DFT results

Compound & System & Theory & Remark & Excess stress per face along the cell's 5.04 Å edge (positive if tensile) [N/m] & Excess stress per face perpendicular to the cell's 5.04 Å edge (positive if tensile) [N/m] & Magnitude of the shear excess stress per face along the cell's 5.04 Å edge [N/m] \\
\hline
cubic-derived (Fm-3m) HfO$_2$ (110) film with 8 layers of metal ions and vacuum on both sides & without adsorbed species & r²SCAN+rVV10 & not checked against measurements; the film left that phase as it relaxed, and what it became depends on the search & -12.14 & 9.25 & 0.05 \\
free-standing Hf$_{0.5}$Zr$_{0.5}$O$_2$ slab (parent phase: polar orthorhombic Pca21, orientation: (101), cation layers: 16) & bare faces, alternately stacked Hf and Zr planes, polar direction parallel to c & r²SCAN+rVV10 & not checked against measurements; includes the effect of the field from its faces' net charge; it may have no barrier to the lower form; only metastable & -4.43 & 0.82 & 0.24 \\